First-principles data

Sc5Bi in #65, (100) surface plane, t_film = 8.9 Å / r²SCAN+SOC / electronic DOS in a window of about ±0.2 eV centered on the Fermi energy: 1.627 states/eV per atom
VMo3 in #71 / N12 / computed electronic band gap: 0.00 eV
Cr8Rh in #139, (101) surface plane, t_film = 8.1 Å / r²SCAN+rVV10 / surface energy γ: 3.70 J/m2
Ca5Zn3 in #69, Ag_{Zn} defect (site 2 of 3), 1 of 12 replaced / r²SCAN+SOC / electronic DOS in a window of about ±0.4 eV centered on the Fermi energy: 0.804 states/eV per atom
IrCo2Ni in #187 / PET-OMat-S (machine-learned potential) / elastic tensor component C44: 85.03 GPa / Voigt-Reuss-Hill Poisson ratio ν_VRH: 0.281 / speed of sound (longitudinal, polycrystalline): 5.198 km s⁻¹ / transverse acoustic velocity vT in polycrystalline form: 2.869 km s⁻¹ / θD^el: 414.8 K
FeCuO in #129, (110) surface plane, t_film = 8.0 Å / r²SCAN (remark: not the ground state) / work function Φ: 4.19 eV
Hf2ZrS4Se2, sheet / HSE / valence band maximum below the vacuum level: 6.73 eV
Hf3CoGe2 in #62, (100) surface plane, t_film = 15.8 Å / HSEsol / computed electronic band gap: 0.00 eV
TaAu in #123 / rMS-RPBEl / mean atomic volume: 17.1 Å³ per atom
TaNb3O10 in #1, Va_{O}^{0} defect (site 10 of 10), 28-atom supercell, referenced to the pure elements / r²SCAN / E_f: 5.66 eV
RuCo5Al6 in #65 / r²SCAN+rVV10 / electronic DOS in a window of about ±0.4 eV centered on the Fermi energy: 0.269 states/eV per atom
Cu4TiSiSe2Te4 in Cm / LDA (remark: doubtful: it includes the strain energy of another functional's geometry) / formation energy per atom: -0.06 eV per atom